* Pt3Ag2Cu in P-3m1, +1% uniaxial strain along [11-20]: HSE12s theoretical band-gap energy 0.00 eV
* B3 zinc oxide, uniaxial strain ∥ [001]: -1.2%: HSE06 theoretical band-gap energy 2.35 eV [experiment: unstrained ZnO (zinc blende, F-43m): band gap 3.27 eV]